DFT results

| formula | symmetry | functional | result |
|---|---|---|---|
| FeMoSe₄ | No. 13 | r²SCAN | near-Fermi-level density of states (DOS, window half-width ≈ 0.4 eV) 0.510 states/eV per atom |
| Cs₄Te₃Se | No. 6 | PBEsol | E_f -0.89 eV/atom |